Calculated properties

Q: What does r2SCAN+rVV10 give for SrBa<sub>2</sub>Cs<sub>2</sub>O<sub>4</sub> in P-3m1, #164?
A: The incompressibility is 35 GPa.

Q: What does r2SCAN+rVV10 give for InGa3As4 in P-43m?
A: The incompressibility is 70 GPa.

Q: What does r2SCAN give for Cd<sub>8</sub>Mn<sub>7</sub>Hf<sub>6</sub> in P-1, #2?
A: The incompressibility is 78 GPa.

Task: estimate the r2SCAN result for InNi<sub>3</sub>As in P-6m2, #187.
Answer: incompressibility 147 GPa

Q: What does r2SCAN give for Cd<sub>15</sub>Mg<sub>2</sub>Si<sub>6</sub>B<sub>2</sub>O<sub>32</sub> in P-1, #2?
A: The incompressibility is 121 GPa.

Q: What does r2SCAN give for CaSi<sub>4</sub>O<sub>9</sub> in P321, #150?
A: The incompressibility is 117 GPa.

Task: estimate the r2SCAN result for TiWReAu in P4/nmm.
Answer: incompressibility 243 GPa

Task: estimate the r2SCAN result for MgNiSi in P4/nmm.
Answer: incompressibility 100 GPa